First-principles data

With r²SCAN+rVV10, we obtain for CsScSnSe4 [Pmma] a net magnetic moment of 0.0 μB/atom.
Calculations on MgBeBr4 [C2/m] with rev-vdW-DF2 yield a density of 3.74 g/cm³ and an energy above competing phases of 22 meV/atom.
Calculations on cesium hydrosulfide (CsHS) [P4/nmm] with r2SCAN yield a density of 3.43 g/cm³, an energy above competing phases of 18 meV/atom and a cohesive energy of 2.91 eV/atom.
Calculations on Na2Pb2O3 [C2/c] with r2SCAN yield a net magnetic moment of 0.0 μB/atom.
Calculations on NbMoSeS2 [P21/m] with r2SCAN yield a share of sunlight that a flat surface absorbs of 60 %, a plasmonic quality −ε1/ε2 at 633 nm of 0.00, a reflectance at 633 nm of 38 %, a transmittance of daylight through a film 10 nm thick of 39 %, a contrast of the reflectance between polarisations at 633 nm of 7 points and a ratio of the second-greatest to the greatest of the three principal plasma energies of 0.42.
With PBEsol, we obtain for CsKLa2O4 [Pm] (remark: without LO-TO splitting) a highest zone-center phonon frequency of 442 cm-1.
Calculations on KTlGe [P42/mmc] with r²SCAN+rVV10 yield a lowest optical vibration at Γ of 16 cm⁻¹ and a highest vibration at Γ, without the longitudinal shift of 142 cm⁻¹.
With r²SCAN+rVV10, for the best-conducting or the mean polarisation, we obtain for CaTlP [P4/nmm] an energy of the lowest plasmon for the best-conducting or the mean polarisation of 12.36 eV.
With r2SCAN, we obtain for MgAu2Sn2 [P-4m2] a density of 8.54 g/cm³, an energy above competing phases of 159 meV/atom, a cohesive energy of 3.19 eV/atom and a states at Fermi level of 0.52 per eV per atom.
Calculations on KNi2ScO6 [C2/m] (temperature: 300) with Boltzmann equation in PET-MAD, on a structure that the potential relaxed and DFT didn't yield a share of the lattice thermal conductivity that is tunnelling between modes at 300 K by the Boltzmann equation in a learned potential of 3 %, a share of the heat-carrying phonons' scattering that is by four-phonon collisions at 300 K by the Boltzmann equation in a learned potential of 10 % and a free path beyond which half of the heat is carried at 300 K by the Boltzmann equation in a learned potential of 13.7 nm.
Calculations on Th2IrC2 [I4/mmm] with r2SCAN yield a share of sunlight that a flat surface absorbs of 48 %, a plasmonic quality −ε1/ε2 at 633 nm of 0.00, a reflectance at 633 nm of 49 % and a transmittance of daylight through a film 10 nm thick of 32 %.
Calculations on Hg2NbMoSe4 [Pmm2] with optB88-vdW yield a net magnetic moment of 0.0 μB/atom.